DFT results

At the PBE+D3(BJ) level, Sb<sub>4</sub>Se<sub>3</sub>Te<sub>3</sub> (space group Pm, monoclinic) shows a lattice constant a of 11.65 Å, a unit cell dimension b of 4.104 Å, a cell length c of 12.21 Å, a ρ<sub>calc</sub> of 6.298 g/cc, a nearest-neighbor distance averaged over all atoms of 2.786 Å and a ∠(a, c) of the conventional cell of 90.39 °.

According to DFT (LDA), BaGa2Au3 (space group P-3m1) has a cell volume per atom of 21.1 Å³ per atom.

According to DFT-r2SCAN, N<sub>3</sub>TiZr<sub>2</sub> (space group P2/m, monoclinic) has a formation energy from the elements of -1.93 eV per atom.

According to PBE0@PBE, AlInN<sub>2</sub>(11-20) (space group P3m1, trigonal) (9.8 Å thin film) has an electron affinity χ of 3.60 eV.

At the DFT-PBEsol level, the (001) surface of HfVO4 (space group P21/c) (15.3 Å film) shows a nearest-neighbor distance averaged over all atoms of 1.895 Å, a distance between the top and bottom atomic planes of the slab of 14.18 Å and a minimum nearest-neighbour distance of 1.732 Å.

According to PET-OMAD-S (machine-learned potential), Mg3ZnSi4N8 (space group P1) has a cell volume per atom of 10.6 Å³ per atom.

According to DFT-PBE, a sheet of S<sub>2</sub>W has a VBM depth below vacuum of 5.57 eV.

As measured, undoped BaO3Sn (perovskite, Pm-3m) has a band gap of 3.1 eV. According to DFT-r2SCAN, a neutral Ba vacancy defect (Vac<sub>Ba</sub>) in BaO<sub>3</sub>Sn (space group Cmmm, orthorhombic) (-1.2% biaxial strain in the (110) plane, 30-atom supercell) has a computed maximum gap around the Fermi energy of 1.071 eV and a computed ε(lowest unoccupied) − ε(highest occupied) of 0.000 eV.

According to rev-vdW-DF2, beta-N<sub>4</sub>Sn<sub>3</sub>(0001) (space group P6<sub>3</sub>/m, hexagonal) (3.4 Å thin film) has an electron affinity χ of 5.14 eV.

At the vdW-DF2 level, Mg on the Al site (Mg<sub>Al</sub>) (site 2 of 4) in Al<sub>7</sub>As<sub>4</sub>P<sub>3</sub> (space group C2, monoclinic) (1 out of 14) (remark: doubtful: it includes the strain energy of another functional's geometry) shows a substitutional energy of 1.07 eV.

At the SevenNet-0 (machine-learned potential) level, IrNa<sub>4</sub>O<sub>4</sub>(001) (space group I4/m, tetragonal) (7.1 Å thin film) shows a surface energy σ of 0.37 J/m^2.

At the DFT-PBE level, the (100) surface of PbSbO2Br (space group I4mm) (7.9 Å film) shows an electron affinity χ of 3.55 eV.

According to DFT-PBEsol, AuCuSn<sub>2</sub>(11-20) (space group P-3m1, trigonal) (6.3 Å thin film) has a nearest-neighbor distance averaged over all atoms of 2.645 Å, a distance between the top and bottom atomic planes of the slab of 4.239 Å and a minimum nearest-neighbour distance of 2.606 Å.

According to DFT-r2SCAN, a neutral O vacancy in CoAl2O4 (space group Fd-3m) (56-atom cell, from the pure elements) has a ΔE<sub>f</sub> of 6.43 eV.

According to HSE06@PBE, CdS<sub>3</sub>SeZn<sub>3</sub> (space group P3m1, trigonal) (at a (0001) biaxial strain of +3%, indices referred to the ordered structure's axes) has a computed maximum gap around the Fermi energy of 2.401 eV and a computed ε(lowest unoccupied) − ε(highest occupied) of 2.401 eV.

At the DFT-PBE level, a neutral Si vacancy defect (Vac<sub>Si</sub>) (5-fold site) in AuSi<sub>3</sub>Sr (space group I4mm, tetragonal) (calculated in a cell of 25 atoms) shows a density of states within about 0.4 eV of the Fermi energy of 0.281 states/eV per atom.

According to optB88-vdW, a sheet of S<sub>2</sub>Se<sub>2</sub>SnTa (space group Pm, monoclinic) (1L) has a density of states within about 0.2 eV of the Fermi energy of 0.369 states/eV per atom.

According to PBEsol+D3(BJ), a neutral Ga vacancy (next to 1 As and 3 P) in Ga3P2As (space group Imm2) (30-atom cell, from the pure elements) (remark: doubtful: it includes the strain energy of another functional's geometry) has a ΔE<sub>f</sub> of 4.12 eV.

According to DFT (LDA), As on the Te site (As<sub>Te</sub>) in a sheet of SSc<sub>4</sub>Se<sub>3</sub>Te<sub>2</sub> (1 out of 4) (remark: doubtful) has an electron work function of 5.90 eV.

At the r²SCAN+D3(BJ) level, P on the Se site (P<sub>Se</sub>) (site 5 of 5) in Pt<sub>3</sub>SSe<sub>5</sub> (space group Cm, monoclinic) (1 out of 15) shows a substitutional energy of 0.40 eV.

According to vdW-DF-cx, a (001) film of MoPt (about 10 Å thick ({10-10} on the underlying hexagonal axes), with Ge for the outermost Pt) has a density of states within about 0.2 eV of the Fermi energy of 0.682 states/eV per atom.

According to DFT-r2SCAN, Sn3MgO4 (space group P-1) has a formation energy from the elements of -1.64 eV per atom.

At the DFT-PBEsol level, the (010) surface of PdNi2 (space group Immm) (5.3 Å film) shows a computed bandgap of 0.00 eV.

At the DFT-PBE level, covellite CuS(0001) (space group P6<sub>3</sub>/mmc, hexagonal) (13.7 Å thin film) shows a nearest-neighbor distance averaged over all atoms of 2.226 Å, a distance between the top and bottom atomic planes of the slab of 10.98 Å and a minimum nearest-neighbour distance of 2.193 Å.

According to DFT (LDA), CNTi<sub>2</sub>(110) (space group P4/mmm, tetragonal) (8.6 Å thin film) has a density of states within about 0.2 eV of the Fermi energy of 0.271 states/eV per atom.

According to PBE+D3, neutral As on the Ga site (As<sub>Ga</sub>) (site 2 of 4) in As<sub>2</sub>Ga<sub>4</sub>In<sub>3</sub>P<sub>5</sub> (space group Cm, monoclinic) (vs. pure elements, 28 atoms/cell) (remark: doubtful: it includes the strain energy of another functional's geometry) has a ΔE<sub>f</sub> of 2.07 eV.

When the (110) surface of TeZn (F-43m) is measured, the surface energy is 0.56 J/m² ((110) face, fracture energy, fracture experiments). According to DFT-PBE, TeZn(110) (12.7 Å thin film) (remark: doubtful: it includes the strain energy of another functional's geometry) has a surface energy σ of 0.27 J/m^2.

At the DFT-PBEsol level, BiSSbTe<sub>2</sub> (space group Cm, monoclinic) (remark: without LO-TO splitting) shows a maximum zone-center phonon frequency (no LO-TO splitting) of 213 cm-1.

At the DFT-PBEsol level, a sheet of Te<sub>4</sub>TiW shows a density of states within about 0.4 eV of the Fermi energy of 0.767 states/eV per atom.

According to MACE-MPA-0+D3(BJ) (machine-learned potential), MoSe<sub>4</sub>W (space group C2/m, monoclinic) has a cell volume per atom of 20.6 Å³ per atom.

At the DFT (LDA) level, a sheet of W2Se3S (space group Cm) (1 layer) shows a computed bandgap of 1.64 eV.

At the DFT-PBEsol level, full-Heusler MnNi<sub>2</sub>Sb(110) (4.2 Å thin film) shows a nearest-neighbor distance averaged over all atoms of 2.484 Å, a distance between the top and bottom atomic planes of the slab of 2.563 Å and a minimum nearest-neighbour distance of 2.455 Å.